Simulation summary

cubic LaAlO3 (space group Pm-3m), +0.75% biaxial strain in the (001) plane by DFT-PBEsol -> elastic strain energy 1.432 meV per atom, mean in-plane stress (negative in compression) 2.868 GPa
In2Ga2SbBi3 (space group No. 6), -3.6% (001) biaxial strain by MACE-MPA-0 (machine-learned potential) -> elastic strain energy 5.751 meV per atom, mean in-plane stress (negative in compression) -0.747 GPa
MnFe5 (space group No. 10), +1% (010) biaxial strain by DFT-PBEsol (remark: doubtful) -> elastic strain energy 2.740 meV per atom
Ga7P4As3 (space group No. 146), (0001) in-plane biaxial strain of +1%, no out-of-plane cell relaxation by GFN1-xTB (tight binding) -> elastic strain energy 2.145 meV per atom, mean in-plane stress (negative in compression) 1.471 GPa
ordered Hf0.25Zr0.5Ti0.25Si (space group No. 6), [001] axis strained uniaxially by +1% by PET-OMat-S (machine-learned potential) -> elastic strain energy 1.369 meV per atom, uniaxial stress (+ tensile, − compressive) 2.553 GPa
lithium nitride hydride (space group No. 88), +1% (100) biaxial strain by MACE-MPA-0 (machine-learned potential) -> elastic strain energy -1.841 meV per atom, mean in-plane stress (negative in compression) 0.546 GPa
Pb2FeNbO6 (space group P4/mmm), +1.2% biaxial strain in the (001) plane by CHGNet 0.3.0 (machine-learned potential) (remark: not the ground state) -> elastic strain energy 3.002 meV per atom, mean in-plane stress (negative in compression) 2.828 GPa
TaSbO5 (space group No. 10), (001) in-plane biaxial strain of +2.4%, no out-of-plane cell relaxation by MACE-MPA-0 (machine-learned potential) -> elastic strain energy 23.14 meV per atom, mean in-plane stress (negative in compression) 10.17 GPa
TaVO5 (space group P21/m), -3% biaxial strain in the (010) plane by PET-OMat-S (machine-learned potential) -> elastic strain energy 21.25 meV per atom, mean in-plane stress (negative in compression) -9.667 GPa
InGaSb2 (space group P3m1), +1% biaxial strain in the (0001) plane by DFT-PBE -> elastic strain energy 1.856 meV per atom, mean in-plane stress (negative in compression) 0.872 GPa
rutile (titania), uniaxially strained by +2% along [100], zero transverse strain by Buckingham (force field) -> elastic strain energy 3.956 meV per atom, uniaxial stress (+ tensile, − compressive) 6.172 GPa
Cd2HgZnS4 (space group P3m1), -1% uniaxial strain along [11-20] by Stillinger-Weber (force field) -> elastic strain energy 0.743 meV per atom, uniaxial stress (+ tensile, − compressive) -1.009 GPa
Ge (space group Ia-3), -3% biaxial strain in the (111) plane by PET-OMat-S (machine-learned potential) -> elastic strain energy 15.07 meV per atom, mean in-plane stress (negative in compression) -3.822 GPa
GaScAl2O6 (space group R3), -1.6% biaxial strain in the (11-20) plane by MACE-MPA-0 (machine-learned potential) -> elastic strain energy 5.592 meV per atom, mean in-plane stress (negative in compression) -5.851 GPa
ordered Hf0.25Ti0.75O2 (space group No. 12), -2% (100) biaxial strain by PET-MAD-S 1.6 (machine-learned potential) -> elastic strain energy 8.581 meV per atom, mean in-plane stress (negative in compression) -6.304 GPa
ordered MoS0.5Se1.5 (space group No. 187), +1.5% (0001) biaxial strain by PET-MAD-S 1.6+D3(BJ) (machine-learned potential) -> elastic strain energy 5.354 meV per atom, mean in-plane stress (negative in compression) 2.804 GPa
ordered W0.75Mo0.25Ge0.25Si1.75 (space group No. 107), +3% (110) biaxial strain by SevenNet-0 (machine-learned potential) -> elastic strain energy 20.75 meV per atom, mean in-plane stress (negative in compression) 7.707 GPa
zirconium(IV) sulfide, ultrathin sheet, -1% in-plane biaxial strain by DFT-PBE -> elastic strain energy 2.263 meV per atom, mean normal membrane stress (tension positive) -0.934 N/m
Li2FeO3 (space group No. 36), (100) in-plane biaxial strain of +2%, no out-of-plane cell relaxation by PET-OMat-S (machine-learned potential) -> elastic strain energy 4.572 meV per atom, mean in-plane stress (negative in compression) 3.112 GPa
In8P6AsSb (space group Cm), +1.12% shear strain between [001] and [010] by DFT-PBE -> elastic strain energy 0.333 meV per atom, tangential stress 0.342 GPa
barium chloride (space group No. 189), uniaxially strained by -3% along [0001], zero transverse strain by DFT-PBEsol -> elastic strain energy 4.911 meV per atom, uniaxial stress (+ tensile, − compressive) -1.739 GPa
NaAgCl2 (space group P4/mmm), +1.6% biaxial strain in the (110) plane by SevenNet-l3i5 (machine-learned potential) -> elastic strain energy 1.546 meV per atom, mean in-plane stress (negative in compression) 0.661 GPa
ordered In0.75Ga0.25Se0.75S0.25, ultrathin sheet, +0.75% in-plane biaxial strain by DFT-PBEsol -> elastic strain energy 0.779 meV per atom, mean normal membrane stress (tension positive) 0.555 N/m
ReO3-type tungstic oxide, +0.75% (001) biaxial strain by PET-OMat-S (machine-learned potential) -> elastic strain energy 3.042 meV per atom, mean in-plane stress (negative in compression) 4.454 GPa
GdTaO4 (space group P2/c), +1.5% biaxial strain in the (100) plane by SevenNet-l3i5 (machine-learned potential) -> elastic strain energy 3.977 meV per atom, mean in-plane stress (negative in compression) 3.178 GPa
cesium monosilicide (space group No. 142), +1.5% (100) biaxial strain by MACE-MPA-0 (machine-learned potential) -> elastic strain energy 1.343 meV per atom, mean in-plane stress (negative in compression) 0.357 GPa
Fe2CoCu (space group P2/m), +1.2% biaxial strain in the (001) plane by EAM (force field) -> elastic strain energy 2.822 meV per atom, mean in-plane stress (negative in compression) 3.118 GPa
2H-tungsten diselenide, uniaxially strained by +2% along [1-100], zero transverse strain by SevenNet-l3i5+D3(BJ) (machine-learned potential) -> elastic strain energy 3.825 meV per atom, uniaxial stress (+ tensile, − compressive) 3.025 GPa
EuZn2PAs (space group No. 156), [11-20], [1-100] shear strain component = +1.2% by SevenNet-0 (machine-learned potential) -> elastic strain energy 0.254 meV per atom, tangential stress 0.322 GPa
TiWO5 (space group Pmn21), -0.5% biaxial strain in the (001) plane by DFT-PBEsol -> elastic strain energy 0.752 meV per atom, mean in-plane stress (negative in compression) -1.569 GPa
LiC (space group No. 71), -2.25% (100) biaxial strain by PET-OMAD-S (machine-learned potential) -> elastic strain energy 5.513 meV per atom, mean in-plane stress (negative in compression) -3.564 GPa
mercuric telluride (space group No. 216), [001] axis strained uniaxially by +0.8% by MACE-MPA-0+D3(BJ) (machine-learned potential) -> elastic strain energy 0.137 meV per atom, uniaxial stress (+ tensile, − compressive) 0.157 GPa